Computed values

RhH(CO)4 adsorbed on Rh(111) precovered with 9.9 H per nm² (1.01 nm² cell) was studied in rev-vdW-DF2 (remark: this method missed its lab check on clean surfaces; an adsorbed state may be short-lived; it may split as it lands; a bond is so stretched that an adsorbate may be little more than its pieces), where its adsorption energy relative to that on the clean surface (positive = destabilized) equals 0.32 eV. the reaction Ru(acac)2(CO)2* → Ru(acac)2(CO)* + CO* on Al-terminated RuAl(100) (acac: acetylacetonate) was studied in rev-vdW-DF2 (remark: this method missed its lab check; the barrier may be far too high, as the path may not begin at the reactant's lowest pose), where its E_TS − E_IS, with the adsorbed reactant as initial state equals 2.31 eV. Within r²SCAN+rVV10, the band of the S-H stretch of weakly hydrogen-bonded SH2 bonded to Zn (the 3rd highest in wavenumber of 3 such; 2 modes per cell) at the reacting site before the step S-H* + SiMe3(NMe2) → S-SiMe3* + HNMe2 on (110) face of zinc-blende ZnS covered with one H2S per outermost zinc atom, with one in three molecules dissociated into SH and H (computational cell 1.2 nm² in area) is found to have an average length of the stretching bonds of 1.370 angstrom, a longitudinal interatomic force constant (Cartesian IFC) of the bond of 19.8 eV/Å² and a H-bond contact distance between H and S of 2.41 angstrom. The reaction O-AlMe(OiPr)* + NH3 → O-AlMe(NH2)* + iPrOH (co-reactant's ligand exchange; following O-H* + AlMe2(OiPr) → O-AlMe(OiPr)* + CH4; the grafted Al is bonded to one O and one OH of the surface) on (101) surface of α-cristobalite SiO2 with 4.9 Q³ silanols per nm² (simulation box cross-sectional area: 1.63 nm2) was studied in transition-state theory on r²SCAN+rVV10 (remark: this method missed its lab check on barriers), where its log10 of the barrier-crossing rate in s⁻¹ per vacant site from the gas phase at 200 °C and 1 Torr equals 4.6, its log10 of the barrier-crossing rate in s⁻¹ per vacant site from the gas phase at 300 °C and 1 Torr equals 4.2, its log10 of the barrier-crossing rate in s⁻¹ per vacant site from the gas phase at 400 °C and 1 Torr equals 3.9, its log10(k/s⁻¹) from the adsorbed state at 100 °C equals 5.0, its log10(k/s⁻¹) from the adsorbed state at 200 °C equals 6.4 and its log10(k/s⁻¹) from the adsorbed state at 300 °C equals 7.4. Within RPBE at r²SCAN's lattice, the V_Cd-F_Te complex in zinc-blende cadmium(II) telluride (Cs geometry, charge q = -1) is found to have a mean F–Cd distance over 2 neighbors of the defect F atom in a 64-site cell with one k-point of 2.268 angstrom. Within r²SCAN+rVV10, a lone Sr atom on free-standing graphene with a N–O alternately co-doped double vacancy (4 rim atoms substituted) (where the adatom comes to rest) (remark: this method missed its lab check) is found to have a distance of the atom from the monolayer mid-plane of 1.46 angstrom. Within r²SCAN+rVV10, the ligand transfer F* + Ga(CH3)3 → CH3* + GaF(CH3)2, which hands CH3 to a top Li atom (originally bonded to 5 F) on (100) surface of LiF (periodic surface cell, 1.18 nm² in area) (remark: the ligand ends on another atom) is found to have a zero-point correction to ΔE_r, non-interacting reactants to non-interacting products of -0.04 eV. The etch step *TiF2 + *O + HF(g) + H2O(g) → *TiF2-F + *O-H + H2O(g) (HF splitting its H-F bond over TiF2 and O, with H2O as the proton's relay) on fluorinated rutile TiO2(110) surface with 5.2 terminal and 5.2 bridging F atoms per nm² (initial bond lengths of one Ti at the site: Ti–O 1.86, 1.90, 1.90, 2.02 Å and Ti–F 1.97, 1.97 Å, 1.15 nm² cell) was studied in RPBE//r²SCAN+rVV10 (remark: not checked against measurements; sensitive to the slab's thickness; the product is barely a minimum; the surface is metastable, as it has a lower form), where its energy of the adsorbed products relative to the separated reactants, before desorption equals 0.98 eV. near-interfacial V_O in an amorphous ZrO2/Al2O3 bilayer, both layers amorphous (1.9 Å into the amorphous Al2O3 from interface 1, total charge 0, reaction: the O vacancy + H2 → 2 H on its cations) was studied in r²SCAN+rVV10 (remark: one path at one site in one model; not checked against measurements), where its barrier for the forward reaction equals 1.11 eV, its activation energy of the reverse reaction equals 2.37 eV and its E_FS − E_IS equals -1.26 eV. Within RPBE//r²SCAN+rVV10, the etch step (*N)(*O)2Si(NH2) + HF(g) + HF(g) → (*N)(*O)SiF(NH2) + *OH + HF(g) (HF breaking the Si-O back bond, with a second HF as the proton's relay) on amorphous Si2N2O with NH2, OH and NH surface densities of 1.7, 3.4 and 3.4 nm⁻², respectively (attack on the 1.63 Å bond of the Si with pre-reaction bonds to O (1.63, 1.64 Å) and N (1.71, 1.72 Å), in a cell of 1.18 nm²) (remark: not checked against measurements; one patch of a glass that a learned potential made; one site of one small amorphous model; the surface is metastable, as it has a lower form) is found to have a total binding energy of the two coadsorbed reactants relative to the free molecules and surface (negative if bound) of -1.01 eV and an overall reaction energy at the best site identified (reactants and products both separated) of -0.09 eV. Within DD-PBE0 on r²SCAN geometries, Sn dissolved interstitially in a-SiCN:H with 21% H (q = 0 e, averaged over the simulation cells) (remark: not checked against measurements; the glass is a bond-switching model; the guest binds to a flaw of the glass in some cells; a lower path may be missing; the glass settles at the lowest site, which raises the barrier) is found to have an energy barrier to migrate 10 Å from the most stable site of 3.38 eV. Within a mean-field microkinetic model on RPBE//rev-vdW-DF2 (worse than guessing on published processes), thermal ALD of HfSi on Si-terminated HfSi(210) (axes b < c < a) from Hf(CH3O)(MeCp)2(CH3), then SiCl4, then H2 (doses: 10 Pa for 2 s then 100 Pa for 10 s then 100 Pa for 10 s, with 5 s purges) (remark: this model missed its lab check; the model has no sink for the precursor's carbon, so any that stays limits growth; some by-products' volatility is assumed; no growth of HfSi; that may be false, as this functional puts deposition too far uphill) is found to have a net Hf growth per cycle at 100 °C of 0.00 atoms/nm², a net Si growth per cycle at 100 °C of 0.00 atoms/nm², a net Hf growth per cycle at 200 °C of 0.00 atoms/nm², a net Si growth per cycle at 200 °C of 0.00 atoms/nm², a net Hf growth per cycle at 300 °C of 0.00 atoms/nm² and a net Si growth per cycle at 300 °C of 0.00 atoms/nm².